Calculated properties

HSE06 predicts that a complex of a S substitutional and F at an interstitial site in diamond-cubic Ge (in its lowest form at each charge) (remark: a charge isn't stable at this strain) has a (+1/-1) charge transition level above the VBM at +1.5% hydrostatic volume change of 0.720 eV and a (+1/-1) charge transition level above the VBM at +1% strain under uniaxial stress along [110], most favorable defect orientation of 0.667 eV.

HSE06 gives a complex of Al substituting for Y and F substituting for O in cubic Y2O3 (in its lowest form at each charge) (remark: the supercell may bias an open shell's anisotropy; its two charges lie on unlike sites or axes; a charge isn't stable at this strain; not checked against measurements) a (0/-1) charge transition level above the VBM at +1.5% hydrostatic volume change of 4.929 eV and a charge transition level ε(0/-1) relative to the VBM at +2% biaxial strain in the (001) plane, most favorable defect orientation of 4.811 eV.

HSE06 gives a Sb-on-Ga antisite in cubic GaSb (in its lowest form at each charge) (remark: a charge isn't stable at this strain; not checked against measurements) a (+1/0) charge transition level above the VBM at +1.5% hydrostatic volume change of 0.619 eV and an ε(+1/0) − E_VBM at +2% biaxial (001) strain of 0.459 eV.